Crystal & Case & Theory & Remark & Shortest edge of the pseudocubic cell [Å] & Middle edge of the pseudocubic cell [Å] & Longest edge of the pseudocubic cell [Å] \\
\hline
antipolar o-HfO$_2$ (Pbca) with 12.5% Y cation substitution compensated by 3.12% vacancies on the O sublattice & ε$_{xx}$ = ε$_{yy}$ = 0% referred to the polar phase's (001) plane, this phase's own lowest-energy orientation, one SQS realization, Hf$_{28}$Y$_4$O$_{62}$ & DFT (LDA) & not checked against measurements & 5.016 & 5.057 & 5.188 \\
P21/c ZrO$_2$ co-doped with 6.25% La on the cation sublattice and 3.12% Cl on the anion sublattice & no applied stress, one SQS realization with cell contents Zr$_{30}$La$_2$O$_{62}$Cl$_2$ & r2SCAN+rVV10 & not checked against measurements & 5.172 & 5.286 & 5.320 \\
polar orthorhombic (Pca21) HfO$_2$ with Gd on 6.25% of the cation sites and compensating vacancies on 1.56% of the O sites & ε$_{xx}$ = ε$_{yy}$ = +2% referred to the polar phase's (111) plane, this phase's own lowest-energy orientation, one SQS realization, Hf$_{30}$Gd$_2$O$_{63}$ & r2SCAN+rVV10 & not checked against measurements & 5.081 & 5.110 & 5.293 \\
monoclinic (P21/c) Hf0.5Zr0.5O2 with Al on 6.25% of the cation sites and P on 6.25% of the cation sites & stress-free, one quasi-random Hf14Zr14Al2P2O64 cell & DFT-HSE06 & not checked against measurements; a more distorted form of the stress-free monoclinic phase is lower & 5.123 & 5.174 & 5.337 \\
polar orthorhombic (Pca21) Hf$_{0.5}$Zr$_{0.5}$O$_2$ with Er on 6.25% of the cation sites and compensating vacancies on 1.56% of the O sites & ε$_{xx}$ = ε$_{yy}$ = 0% referred to the polar phase's (111) plane, this phase's own lowest-energy orientation, one SQS realization, Hf$_{15}$Zr$_{15}$Er$_2$O$_{63}$ & DFT-r2SCAN & not checked against measurements & 5.068 & 5.111 & 5.271 \\
antipolar Pbca phase of ZrO$_2$ with 6.25% Sn substitution on the cation sublattice & ε$_{xx}$ = ε$_{yy}$ = 0% referred to the polar phase's (001) plane, this phase's own lowest-energy orientation, one SQS realization, Zr$_{30}$Sn$_2$O$_{64}$ & DFT-r2SCAN & not checked against measurements & 5.039 & 5.068 & 5.297 \\
polar orthorhombic (Pca21) Hf$_{0.5}$Zr$_{0.5}$O$_2$ with Gd on 12.5% of the cation sites and compensating vacancies on 3.12% of the O sites & ε$_{xx}$ = ε$_{yy}$ = -2% referred to the polar phase's (111) plane, this phase's own lowest-energy orientation, one SQS realization, Hf$_{14}$Zr$_{14}$Gd$_4$O$_{62}$ & DFT-r2SCAN & not checked against measurements & 5.087 & 5.125 & 5.237 \\
Pr-doped tetragonal (P42/nmc) HfO$_2$ with Pr on 18.8% of cation sites and compensating vacancies on 4.69% of O sites & no applied stress, one SQS realization with cell contents Hf$_{26}$Pr$_6$O$_{61}$ & DFT-PBEsol & not checked against measurements; the tetragonal cell is distorted, and is tetragonal only on average; nearer to cubic than to tetragonal & 5.147 & 5.158 & 5.179 \\
polar orthorhombic (Pca21) HfO$_2$ with La on 6.25% of the cation sites and compensating vacancies on 1.56% of the O sites & ε$_{xx}$ = ε$_{yy}$ = +1% referred to the polar phase's (111) plane, this phase's own lowest-energy orientation, one SQS realization, Hf$_{30}$La$_2$O$_{63}$ & DFT-PBEsol & not checked against measurements & 5.066 & 5.107 & 5.278 \\
polar orthorhombic (Pca21) ZrO2 with uncompensated vacancies on 1.56% of the O sites & clamped to the polar phase's (111) plane at 0% biaxial strain, in its own lowest orientation, Zr32O63 cell & DFT (LDA) & not checked against measurements & 5.017 & 5.021 & 5.211 \\
P21/c monoclinic phase of ZrO$_2$ with Ca dopants on 6.25% of cation sites and Nb co-dopants on 12.5% & no applied stress, one SQS realization with cell contents Zr$_{26}$Nb$_4$Ca$_2$O$_{64}$ & DFT-r2SCAN & not checked against measurements & 5.148 & 5.224 & 5.316 \\
antipolar orthorhombic (Pbca) HfO2 with Be on 3.12% of the cation sites and compensating vacancies on 1.56% of the O sites & clamped to the polar phase's (111) plane at 0% biaxial strain, in its own lowest orientation, one quasi-random Hf31BeO63 cell & DFT (LDA) & not checked against measurements & 4.971 & 4.987 & 5.180 \\
tetragonal (P42/nmc) HfO2 with Al on 6.25% of the cation sites and H on 3.12% of the anion sites & stress-free, one quasi-random Hf30Al2O62H2 cell & DFT-PBEsol & not checked against measurements & 5.023 & 5.035 & 5.170 \\
antipolar o-ZrO$_2$ (Pbca) with 6.25% Er cation substitution compensated by 1.56% vacancies on the O sublattice & ε$_{xx}$ = ε$_{yy}$ = -2% referred to the polar phase's (111) plane, this phase's own lowest-energy orientation, one SQS realization, Zr$_{30}$Er$_2$O$_{63}$ & DFT-PBEsol & not checked against measurements & 5.003 & 5.066 & 5.219 \\
tetragonal (P42/nmc) Hf0.25Zr0.75O2 with Y on 6.25% of the cation sites and compensating vacancies on 1.56% of the O sites & stress-free, one quasi-random Zr23Hf7Y2O63 cell & DFT (LDA) & - & 5.038 & 5.048 & 5.093 \\
antipolar Pbca phase of Hf$_{0.5}$Zr$_{0.5}$O$_2$ with 3.12% cation-site La and 1.56% anion-site H substitution & no applied stress, one SQS realization with cell contents Zr$_{16}$Hf$_{15}$LaO$_{63}$H & DFT-r2SCAN & not checked against measurements & 5.045 & 5.100 & 5.260 \\
polar orthorhombic (Pca21) ZrO$_2$ with La on 6.25% of the cation sites and compensating vacancies on 1.56% of the O sites & ε$_{xx}$ = ε$_{yy}$ = -1% referred to the polar phase's (111) plane, this phase's own lowest-energy orientation, one SQS realization, Zr$_{30}$La$_2$O$_{63}$ & DFT-PBEsol & not checked against measurements & 5.060 & 5.110 & 5.258 \\
P21/c ZrO$_2$ co-doped with 3.12% Al on the cation sublattice and 1.56% H on the anion sublattice & no applied stress, one SQS realization with cell contents Zr$_{31}$AlO$_{63}$H & r2SCAN+rVV10 & not checked against measurements & 5.131 & 5.207 & 5.310 \\
polar orthorhombic (Pca21) Hf0.5Zr0.5O2 with Ti on 12.5% of the cation sites & clamped to the polar phase's (111) plane at 0% biaxial strain, in its own lowest orientation, one quasi-random Hf14Zr14Ti4O64 cell & DFT (LDA) & not checked against measurements & 4.950 & 4.983 & 5.174 \\
tetragonal (P42/nmc) HfO2 with K on 6.25% of the cation sites and compensating vacancies on 4.69% of the O sites & stress-free, one quasi-random Hf30K2O61 cell & DFT-HSE06 & not checked against measurements; the tetragonal cell is distorted, and is tetragonal only on average & 5.110 & 5.113 & 5.155 \\
polar orthorhombic (Pca21) Hf$_{0.5}$Zr$_{0.5}$O$_2$ with Sr on 6.25% of the cation sites and compensating vacancies on 3.12% of the O sites & ε$_{xx}$ = ε$_{yy}$ = +2% referred to the polar phase's (001) plane, this phase's own lowest-energy orientation, one SQS realization, Hf$_{15}$Zr$_{15}$Sr$_2$O$_{62}$ & r2SCAN+rVV10 & not checked against measurements & 4.995 & 5.146 & 5.380 \\
antipolar Pbca phase of Hf$_{0.5}$Zr$_{0.5}$O$_2$ with 12.5% cation-site Y and 6.25% anion-site F substitution & no applied stress, one SQS realization with cell contents Hf$_{14}$Zr$_{14}$Y$_4$O$_{60}$F$_4$ & r2SCAN+rVV10 & not checked against measurements & 5.056 & 5.120 & 5.267 \\
antipolar orthorhombic (Pbca) ZrO2 with La on 3.12% of the cation sites and V on 3.12% of the cation sites & stress-free, one quasi-random Zr30LaVO64 cell & DFT-r2SCAN & not checked against measurements & 5.057 & 5.113 & 5.277 \\
antipolar orthorhombic (Pbca) ZrO2 with Ce on 12.5% of the cation sites & clamped to the polar phase's (001) plane at 0% biaxial strain, in its own lowest orientation, one quasi-random Zr28Ce4O64 cell & DFT (LDA) & not checked against measurements & 5.051 & 5.068 & 5.243 \\
ZrO$_2$ in the polar orthorhombic Pca2_1 phase & in-plane cell vectors of the polar phase's (101) plane scaled by -2% biaxial strain, own orientation of lowest energy & DFT-PBEsol & not checked against measurements & 4.950 & 5.064 & 5.257 \\
O-deficient Sr-doped monoclinic HfO$_2$ (P21/c), 3.12% of cations replaced by Sr, 1.56% of O sites vacant to balance the dopant and 1.56% more vacant and uncompensated & no applied stress, one SQS realization with cell contents Hf$_{31}$SrO$_{62}$ & r2SCAN+rVV10 & not checked against measurements & 5.092 & 5.196 & 5.258 \\
antipolar o-Hf$_{0.5}$Zr$_{0.5}$O$_2$ (Pbca) with 3.12% Zn cation substitution compensated by 1.56% vacancies on the O sublattice & ε$_{xx}$ = ε$_{yy}$ = +2% referred to the polar phase's (111) plane, this phase's own lowest-energy orientation, one SQS realization, Zr$_{16}$Hf$_{15}$ZnO$_{63}$ & DFT-r2SCAN & not checked against measurements & 5.082 & 5.125 & 5.301 \\
antipolar Pbca phase of Hf$_{0.25}$Zr$_{0.75}$O$_2$ with 6.25% Ti substitution on the cation sublattice & no applied stress, one SQS realization with cell contents Zr$_{23}$Hf$_7$Ti$_2$O$_{64}$ & DFT-PBEsol & not checked against measurements & 4.994 & 5.050 & 5.224 \\
antipolar orthorhombic (Pbca) HfO2 with La on 6.25% of the cation sites and P on 6.25% of the cation sites & stress-free, one quasi-random Hf28La2P2O64 cell & DFT (LDA) & not checked against measurements & 5.044 & 5.054 & 5.192 \\
tetragonal Hf$_{0.5}$Zr$_{0.5}$O$_2$ (P42/nmc) with cation sites 6.25% occupied by La and O sites 1.56% vacant for compensation and 1.56% vacant uncompensated & no applied stress, one SQS realization with cell contents Hf$_{15}$Zr$_{15}$La$_2$O$_{62}$ & DFT-PBEsol & not checked against measurements; the tetragonal cell is distorted, and is tetragonal only on average & 5.095 & 5.103 & 5.180 \\
polar orthorhombic (Pca21) Hf0.5Zr0.5O2 with Ga on 12.5% of the cation sites and compensating vacancies on 3.12% of the O sites & clamped to the polar phase's (001) plane at -2% biaxial strain, in its own lowest orientation, one quasi-random Hf14Zr14Ga4O62 cell & DFT (LDA) & not checked against measurements & 4.875 & 5.088 & 5.214 \\
polar orthorhombic (Pca21) Hf0.5Zr0.5O2 with Be on 3.12% of the cation sites and compensating vacancies on 1.56% of the O sites & clamped to the polar phase's (111) plane at 0% biaxial strain, in its own lowest orientation, one quasi-random Zr16Hf15BeO63 cell & r2SCAN+rVV10 & not checked against measurements & 5.045 & 5.076 & 5.246 \\